DFT results

WC gives Ag2PdSn [P4/mmm] (remark: doubtful: it includes the strain energy of another functional's geometry) a ΔH_mix relative to Pd3Sn (Pm-3m) and Ag3Sn (Pm-3m) of -0.196 meV per atom. PET-OMat-S (machine-learned potential) predicts that Li2CuBi [F-43m] has a longitudinal wave speed c_L in a polycrystal of 3.230 km s⁻¹, a polycrystalline shear wave velocity of 1.712 km s⁻¹ and a Debye temperature derived from elastic moduli of 219.7 K. EAM (force field) gives 2H-gold (remark: without LO-TO splitting) a highest optical phonon frequency at Γ of 117 cm-1. LDA gives L10 MnPd [P4/mmm] (+1% biaxial strain parallel to (001)) a N(E) within ~0.4 eV of E_F of 0.505 states/eV per atom and a highest spin magnetic moment among all atomic sites of 3.620 μB. In experiments on unstrained MnPd (CuAuI type, P4/mmm), the ordered moment is 4.4 μB (for Mn, 298 K, neutron diffraction). GGA-PBEsol gives TaNbCo2Si2 [P-4m2] an average volume per atom of 14.4 Å^3/atom. PET-OMAD-S+D3(BJ) (machine-learned potential) predicts that Ga2Se2S [Cm] (-4.5% biaxial strain parallel to (100)) has a total energy per atom referenced to zero strain of 41.67 meV per atom and a mean in-plane stress (negative in compression) of -7.397 GPa. PBEsol+DMFT predicts that vanadium(IV) selenide (VSe2) [Pbca] (using the HfSe2 cell parameters) has a computed energy gap of 0.00 eV. HSE06 gives Zr2Zn [I4/mmm] an average volume per atom of 20.6 Å^3/atom. r²SCAN gives Ir2CuTa [Fm-3m] a N(E) within ~0.2 eV of E_F of 0.184 states/eV per atom and a Fermi-surface average of v_F of 4.392 10⁵ m/s. LDA predicts that HfPd2P2 [P-3m1] has a N(E) within ~0.2 eV of E_F of 0.617 states/eV per atom. TASK gives InGa3P2Sb2 [Amm2] an average electron effective mass of 0.08 mₑ. r²SCAN predicts that SC16 aluminium arsenide (using the GaAs cell parameters) has a computed energy gap of 0.81 eV. Experimentally, unstrained AlAs (phase not stated) has a band gap of 2.24 eV (4.2 K). LDA gives Ru3Si [Fm-3m] a N(E) within ~0.2 eV of E_F of 1.617 states/eV per atom, a Fermi-surface average of v_F of 2.146 10⁵ m/s, a spin polarisation in the vicinity of the Fermi level of 7.86 % and a highest spin magnetic moment among all atomic sites of 0.680 μB. MS0 predicts that Zr3Te [P4/mmm] has an average volume per atom of 25.1 Å^3/atom. r²SCAN predicts that V2In2N [R-3m] (remark: doubtful: two programs disagree under PBEsol) has an a-axis lattice constant of 3.158 angstrom and a c-axis lattice parameter of 27.30 angstrom. r²SCAN predicts that MgMoIr2 [P4/mmm] has an in-plane ρ_0 × λ (⊥ c) of 8.269 10⁻¹⁶ Ω m² and a ρ_0 × λ (∥ c) of 7.292 10⁻¹⁶ Ω m².